Calculated properties

hexagonal ZnO (P63mc) in which B substitutes for 1.39% of the Zn (dopant concentration 5.9×10²⁰ cm⁻³), neutral dopants arranged periodically, fixed undoped r2SCAN cell, without spin-orbit interaction; TASK on r2SCAN geometries (remark: the same calculation in HSE06 missed its lab check); calculated change in Eg on adding as many electrons to the undoped host in jellium: -0.029 eV; optical gap widening in a charged cell of the undoped host with as many extra electrons and a uniform positive background: 0.857 eV; electron optical effective mass (undoped host, same electron concentration, jellium background): 0.397 m0; unscreened Drude plasma energy with the dopants replaced by jellium at the same free-electron density: 1.43 eV
amorphous indium gallium zinc oxide with an atomic ratio of In:Ga:Zn = 4:2:3, O atom (bonded to 4 In; 3.99 Å from the defect) at an O vacancy with one H 2.2 Å away (charge -1; as H on metal; the missing O was bonded to 1 In, 1 Ga and 2 Zn; the metals nearest to the vacant site are Zn at 1.4 Å, Ga at 1.5 Å, Zn at 2.0 Å, In at 2.4 Å and Zn at 3.4 Å); HSE06 on r2SCAN geometries (remark: such values missed their lab check; a learned potential made the glass; it may ionize in a larger cell; metals trap two of the electrons, and in HSE06 such forms are almost never as stable as charge +1); NQCC C_Q for ¹⁷O: 2.35 MHz
β-Si3N4(0001) with 6.0 NH2 and 6.0 NH per nm², etch step (*N)2(*NH)Si(NH2) + HCl(g) → (*N)2(*NH)SiCl + NH3(g) (HCl replacing NH2), 1.50 nm² cell; transition-state theory on ωB97M-V//r2SCAN+rVV10 with a CCSD(T) cluster correction (remark: r2SCAN+rVV10 missed its lab check on barriers; a higher saddle may lie on the way; the saddle covers only a later part of the step); log10 of the rate per empty site in s⁻¹ for gas-phase reactant at 1 Torr crossing the barrier at 250 °C: -7.8; log10 of the rate per empty site in s⁻¹ for gas-phase reactant at 1 Torr crossing the barrier at 600 °C: -3.6; log10 of the rate constant (s⁻¹) from the adsorbed state at 25 °C: -18.3; log10 of the rate constant (s⁻¹) from the adsorbed state at 250 °C: -4.8; log10 of the rate constant (s⁻¹) from the adsorbed state at 600 °C: 2.4
TiSi2 (space group No. 70), freestanding 1.24 nm thick membrane with (111) surface orientation, made, a < b < c setting, 20 atomic layers, Si-terminated on both faces with the cut 0.28 Å above the next Si layer, ordered H adlayer of 4.4 atoms/nm² on the top face, 300 K, current along [10-1]; RPBE on rescaled r2SCAN geometries (remark: not checked against measurements; for the clean film: partly reconstructed from the ideal cut); ballistic conductance normalised by that of the bare film for the same transport direction: 0.897
AlN(0001), with three F for every four top Al atoms, surface Al atom (bonded to 3 N, and to C of the adsorbate; 1.7 Å below the adsorbate-free surface's top heavy atom) beside intact adsorbed InMe3, coverage 1.00 per nm²; r2SCAN ΔSCF on r2SCAN+rVV10 geometries (remark: its lab check passed, but had no case like this; the slab has an unscreened polarization field; partly dissociated, with a bond stretched by over 18%; the slab's own field lowers the top's lines by roughly 0.55 eV against the substrate's; at best metastable, as a reacted form is lower; a bond of the surface opens); aluminum 2p3/2 core-electron binding energy shift (ΔCEBE) from the same level in the substrate: -0.70 eV; initial-state Al 2p3/2 chemical shift referenced to the substrate signal: -0.76 eV
aqueous cleavage of the Si-O bond of Si(CH3)2-O in the ring Si(CH3)2O(SiH2O) (a cluster model of a low-k organosilicate) by acid hydrolysis with H3O⁺, explicit solvation by 3 further H2O, 1 mol dm⁻³ etchant, direct mechanism involving no adduct, as an alternative to the lowest route found; ωB97M-V/SMD//B3LYP-D4 (remark: this method missed its lab check; probably too high, as the hydronium must stay beside the bond); free energy of activation ΔG_act (25 °C, max. rise from reactants or any prior minimum): 55.5 kJ/mol
V_O in a-In-Hf-Zn-O (In:Hf:Zn = 3:1:2), site mean, EF set to the CBM, μ = ½E(O2); HISS (remark: a learned potential made the glass; not checked against measurements; some of its traps are shallow in r2SCAN, and may ionise in a larger cell; at some sites another trap is over 1 eV lower); E_form, charge state 0: 4.18 eV
decomposition of adsorbed CO2 to adsorbed CO and adsorbed O on silicon-terminated tetragonal WSi2(112) with 12.9 preadsorbed oxygen atoms per square nanometer, supercell area of 1.24 nm²; harmonic transition-state theory on RPBE//rev-vdW-DF2 (remark: the surface itself rearranges; the layer rearranges into a higher form than its reference, and a lower one may exist; may include a further rebuilding of the surface; the reactant is unbound in this method, so this means little); log10 of the forward rate coefficient in s⁻¹ at 200 °C: 0.5; log10 of the forward rate coefficient in s⁻¹ at 300 °C: 2.9; log10 of the forward rate coefficient in s⁻¹ at 400 °C: 4.5